DFT results

a-Si3N4 with 4.3 NH2/nm² and 4.3 NH/nm², tetrakis(dimethylamido)hafnium adsorbed on a full inhibitor layer of CF3COOH (bound by CF3COOH + NH2* → C2O2F3* + NH3; 3.4 per nm²), lateral cell area 1.16 nm², under 10 Pa of gas by transition-state theory on rev-vdW-DF2//r²SCAN+rVV10 (remark: not checked against measurements; one patch of a glass that a learned potential made; the slab has a lower form; with estimated vibrations) → log10 θ_mol,eq (fractional, non-reactive) at 250 °C -10.1
amorphous SiO2 with 4.1 OH per nm², pentakis(dimethylamido)tantalum adsorbed on a full inhibitor layer of acetic acid (bound by AcOH + OH* → C2H3O2* + H2O; 3.4 per nm²), 1.45 nm² cell, gas at 10 Pa by transition-state theory on rev-vdW-DF2//r²SCAN+rVV10 (remark: not checked against measurements; one patch of a glass that a learned potential made; the slab has a lower form; with estimated vibrations) → log10 θ_mol,eq (fractional, non-reactive) at 250 °C -13.9
bare (110) face of tungsten, tricarbonyl(trimethylenemethane)ruthenium adsorbed on a full inhibitor layer of aniline (bound by aniline → C6H6N* + ½ H2; 2.0 per nm²), less one molecule per cell,, lateral cell area 1.48 nm², under 10 Pa of gas by transition-state theory on r²SCAN+rVV10 (remark: not checked against measurements; the adsorbed molecule has taken so much charge that it has all but reacted; with estimated vibrations) → log10 θ_mol,eq (fractional, non-reactive) at 250 °C 0.0
amorphous Al2O3 with 7.2 OH per nm², MoO2Cl2 adsorbed on a full inhibitor layer of butyl(dimethylamino)dimethylsilane (bound by SiMe2(nBu)(NMe2) + H* → SiC6H15* + C2H7N; 2.7 per nm²), 1.11 nm² cell, gas at 10 Pa by transition-state theory on r²SCAN+rVV10 (remark: not checked against measurements; one patch of a glass that a learned potential made; the slab has a lower form; with estimated vibrations) → log10 θ_mol,eq (fractional, non-reactive) at 400 °C -9.8
bare (0001) face of ruthenium, (cyclopentadienyl)tris(dimethylamido)hafnium adsorbed on a full inhibitor layer of butylphosphonic acid (bound by BuPO3H2 → PC4H10O3* + ½ H2; 5.7 per nm²), lateral cell area 1.57 nm², under 10 Pa of gas by transition-state theory on optB88-vdW//r²SCAN+rVV10 (remark: not checked against measurements; the reference layer relaxed to a lower form; with estimated vibrations) → log10 θ_mol,eq (fractional, non-reactive) at 250 °C -6.6
TiN(111) ending in a complete oxygen layer at the would-be nitrogen sites, with every third O atom bonded to H, pentakis(dimethylamido)tantalum adsorbed, lateral cell area 0.93 nm², under 10 Pa of gas by transition-state theory on rev-vdW-DF2//r²SCAN+rVV10 (remark: not checked against measurements) → log10 θ_mol,eq (fractional, non-reactive) at 250 °C -7.1
amorphous HfO2 film surface with an areal OH density of 6.7/nm², TiCl4 adsorbed, lateral cell area 1.19 nm², under 10 Pa of gas by transition-state theory on r²SCAN+rVV10 (remark: not checked against measurements; includes a surface proton's move; one patch of a glass that a learned potential made; the adsorbed molecule has a nearly broken bond) → log10 θ_mol,eq (fractional, non-reactive) at 250 °C 0.0